crystal & space group & system & method & result \\
\hline
YSeCl & Pmmn, #59 & - & r2SCAN+rVV10 & layer thickness z$_{max}$ − z$_{min}$ from atomic coordinates 5.80 Å; repeat distance per layer in the bulk 7.55 Å; closest atomic contact between neighboring layers 3.79 Å \\
ZrS$_2$Cl$_2$ & C2/m, #12 & - & r2SCAN+rVV10 & layer thickness z$_{max}$ − z$_{min}$ from atomic coordinates 3.97 Å; repeat distance per layer in the bulk 6.15 Å; closest atomic contact between neighboring layers 3.47 Å \\
YVS$_4$ & P-1, #2 & - & r2SCAN+rVV10 & layer thickness z$_{max}$ − z$_{min}$ from atomic coordinates 5.18 Å; repeat distance per layer in the bulk 6.78 Å; closest atomic contact between neighboring layers 3.44 Å \\
C$_{12}$H$_9$Ag$_3$As$_2$N$_2$O$_{12}$ & P-1, #2 & - & r2SCAN+rVV10 & layer thickness z$_{max}$ − z$_{min}$ from atomic coordinates 15.59 Å; repeat distance per layer in the bulk 16.79 Å; closest atomic contact between neighboring layers 2.26 Å \\
BaScAs & P4/nmm & - & r2SCAN+rVV10 & layer thickness z$_{max}$ − z$_{min}$ from atomic coordinates 6.29 Å; single-layer strain on separation from the parent crystal -0.5 %; repeat distance per layer in the bulk 10.51 Å; closest atomic contact between neighboring layers 5.07 Å \\
Ag$_2$MgP$_2$S$_6$ & C2/c, #15 & - & r2SCAN+rVV10 & layer thickness z$_{max}$ − z$_{min}$ from atomic coordinates 3.45 Å; repeat distance per layer in the bulk 6.59 Å; closest atomic contact between neighboring layers 3.35 Å \\
LiPuBr$_4$ & P2/m, #10 & - & r2SCAN+rVV10 & layer thickness z$_{max}$ − z$_{min}$ from atomic coordinates 3.23 Å; repeat distance per layer in the bulk 6.24 Å; closest atomic contact between neighboring layers 3.91 Å \\
ZrTaSe$_4$ & C2/m, #12 & - & r2SCAN+rVV10 & layer thickness z$_{max}$ − z$_{min}$ from atomic coordinates 3.24 Å; single-layer strain on separation from the parent crystal 0.0 %; repeat distance per layer in the bulk 6.24 Å; closest atomic contact between neighboring layers 3.63 Å \\
SrIn(BF$_4$)F$_2$ & P1, #1 & - & r2SCAN+rVV10 & layer thickness z$_{max}$ − z$_{min}$ from atomic coordinates 4.60 Å; repeat distance per layer in the bulk 6.96 Å; closest atomic contact between neighboring layers 2.90 Å \\
CuAsSe$_2$ & Cm, #8 & - & r2SCAN+rVV10 & layer thickness z$_{max}$ − z$_{min}$ from atomic coordinates 2.79 Å; repeat distance per layer in the bulk 5.65 Å; closest atomic contact between neighboring layers 3.59 Å \\
scandium thiophosphate & P-1, #2 & - & r2SCAN+rVV10 & layer thickness z$_{max}$ − z$_{min}$ from atomic coordinates 4.91 Å; repeat distance per layer in the bulk 6.66 Å; closest atomic contact between neighboring layers 3.52 Å \\
Ba$_3$SiN$_3$ & Cmce, #64 & - & r2SCAN+rVV10 & layer thickness z$_{max}$ − z$_{min}$ from atomic coordinates 6.85 Å; repeat distance per layer in the bulk 11.50 Å; closest atomic contact between neighboring layers 5.02 Å \\
GdPSe$_3$S & P-1, #2 & - & r2SCAN+rVV10 & layer thickness z$_{max}$ − z$_{min}$ from atomic coordinates 5.62 Å; repeat distance per layer in the bulk 7.07 Å; closest atomic contact between neighboring layers 3.64 Å \\
C$_{18}$H$_4$CuF$_{10}$N$_2$O$_4$ & P-1, #2 & - & r2SCAN+rVV10 & layer thickness z$_{max}$ − z$_{min}$ from atomic coordinates 14.43 Å; repeat distance per layer in the bulk 14.94 Å; closest atomic contact between neighboring layers 2.77 Å \\
monoclinic C6H5AgN2O2S & #14 & - & r2SCAN+rVV10 & layer thickness z$_{max}$ − z$_{min}$ from atomic coordinates 10.24 Å; repeat distance per layer in the bulk 9.74 Å; closest atomic contact between neighboring layers 2.29 Å \\
C$_6$H$_4$N$_4$O$_3$Zn & P2$_1$/c, #14 & - & r2SCAN+rVV10 & layer thickness z$_{max}$ − z$_{min}$ from atomic coordinates 8.21 Å; repeat distance per layer in the bulk 7.92 Å; closest atomic contact between neighboring layers 2.30 Å \\
Se$_2$O$_2$F$_2$ & C2, #5 & - & r2SCAN+rVV10 & layer thickness z$_{max}$ − z$_{min}$ from atomic coordinates 4.13 Å; repeat distance per layer in the bulk 5.61 Å; closest atomic contact between neighboring layers 2.93 Å \\
TlBiHg$_2$Br$_8$ & P-1, #2 & - & r2SCAN+rVV10 & layer thickness z$_{max}$ − z$_{min}$ from atomic coordinates 4.05 Å; repeat distance per layer in the bulk 6.21 Å; closest atomic contact between neighboring layers 3.12 Å \\
BaSr$_2$Zn$_2$Si$_2$ & R-3m, #166 & - & r2SCAN+rVV10 & layer thickness z$_{max}$ − z$_{min}$ from atomic coordinates 9.09 Å; single-layer strain on separation from the parent crystal 0.4 %; repeat distance per layer in the bulk 13.03 Å; closest atomic contact between neighboring layers 4.54 Å \\
NiGeTe$_4$ & P2/m, #10 & - & r2SCAN+rVV10 & layer thickness z$_{max}$ − z$_{min}$ from atomic coordinates 3.24 Å; repeat distance per layer in the bulk 5.95 Å; closest atomic contact between neighboring layers 3.38 Å \\
ZrTa2Se6 & C2/m & - & r2SCAN+rVV10 & layer thickness z$_{max}$ − z$_{min}$ from atomic coordinates 3.27 Å; single-layer strain on separation from the parent crystal 0.0 %; repeat distance per layer in the bulk 6.26 Å; closest atomic contact between neighboring layers 3.59 Å \\
ordered HfSe$_{1.5}$S$_{0.5}$ & P-3m1, #164 & - & r2SCAN+rVV10 & layer thickness z$_{max}$ − z$_{min}$ from atomic coordinates 3.16 Å; single-layer strain on separation from the parent crystal 0.0 %; repeat distance per layer in the bulk 6.16 Å; closest atomic contact between neighboring layers 3.69 Å \\
MoAs$_2$O$_7$ & P2$_1$/c, #14 & - & r2SCAN+U+rVV10 & layer thickness z$_{max}$ − z$_{min}$ from atomic coordinates 5.98 Å; repeat distance per layer in the bulk 6.43 Å; closest atomic contact between neighboring layers 2.76 Å \\
ordered NbSe$_{0.5}$S$_{1.5}$ & R-3m, #166 & - & r2SCAN+rVV10 & layer thickness z$_{max}$ − z$_{min}$ from atomic coordinates 3.42 Å; single-layer strain on separation from the parent crystal 0.2 %; repeat distance per layer in the bulk 6.21 Å; closest atomic contact between neighboring layers 3.57 Å \\
zinc tetracyanidoborate & P-3m1, #164 & - & r2SCAN+rVV10 & layer thickness z$_{max}$ − z$_{min}$ from atomic coordinates 9.87 Å; single-layer strain on separation from the parent crystal -0.3 %; repeat distance per layer in the bulk 5.88 Å; closest atomic contact between neighboring layers 3.00 Å \\
diarsenic trioxide & P2$_1$, #4 & layer: kind 1 of 2 & r2SCAN+rVV10 & layer thickness z$_{max}$ − z$_{min}$ from atomic coordinates 2.15 Å; repeat distance per layer in the bulk 4.35 Å; closest atomic contact between neighboring layers 2.77 Å \\
CoSeCl & P3m1, #156 & - & r2SCAN+rVV10 & layer thickness z$_{max}$ − z$_{min}$ from atomic coordinates 2.63 Å; single-layer strain on separation from the parent crystal 0.0 %; repeat distance per layer in the bulk 5.86 Å; closest atomic contact between neighboring layers 3.77 Å \\
triniobium octabromide & R-3m, #166 & - & r2SCAN+rVV10 & layer thickness z$_{max}$ − z$_{min}$ from atomic coordinates 3.75 Å; single-layer strain on separation from the parent crystal 0.0 %; repeat distance per layer in the bulk 6.52 Å; closest atomic contact between neighboring layers 3.66 Å \\
TaTeS & P21/m & - & r2SCAN+rVV10 & layer thickness z$_{max}$ − z$_{min}$ from atomic coordinates 3.32 Å; repeat distance per layer in the bulk 6.24 Å; closest atomic contact between neighboring layers 3.64 Å \\
titanium(IV) sulfide & P6$_3$mc, #186 & - & r2SCAN+rVV10 & layer thickness z$_{max}$ − z$_{min}$ from atomic coordinates 2.81 Å; single-layer strain on separation from the parent crystal 0.0 %; repeat distance per layer in the bulk 5.85 Å; closest atomic contact between neighboring layers 3.62 Å \\
SnGeSe$_3$ & P-31m, #162 & - & r2SCAN+rVV10 & layer thickness z$_{max}$ − z$_{min}$ from atomic coordinates 3.74 Å; single-layer strain on separation from the parent crystal -0.3 %; repeat distance per layer in the bulk 6.75 Å; closest atomic contact between neighboring layers 3.70 Å \\
silicon(IV) selenide & Cmc2$_1$, #36 & - & r2SCAN+rVV10 & layer thickness z$_{max}$ − z$_{min}$ from atomic coordinates 4.71 Å; repeat distance per layer in the bulk 7.14 Å; closest atomic contact between neighboring layers 3.69 Å \\